DFT results

ordered Hf₀.₅Zr₀.₅O₂ (P2₁/m), Zr_Hf×, supercell of 24 atoms | HSE06@PBE | calculated largest spacing between adjacent energy levels near the Fermi level 6.208 eV | calculated energy of the lowest unoccupied state relative to the highest occupied state 6.208 eV
C₇Si (P-42m), V_Si×, biaxially strained by +0.8% in the (001) plane, supercell of 32 atoms, carbon-rich | PW91 (remark: doubtful: it includes the strain energy of another functional's geometry) | E_form 7.6 eV
MnO (manganese(II) oxide) (R-3m), Cl_O, 1 out of 14 | PBE+U (remark: doubtful) | total spin moment m_s of the cell 0.001 μB | maximum spin magnetic moment on a single atom 4.536 μB
CoSi₂ (cobalt disilicide), thin (111)-oriented layer, thickness ≈ 12 Å, Ti substituted for the outermost Si | revPBE (remark: doubtful) | D(E) averaged from about 0.2 eV below to about 0.2 eV above E_F 0.772 states/eV per atom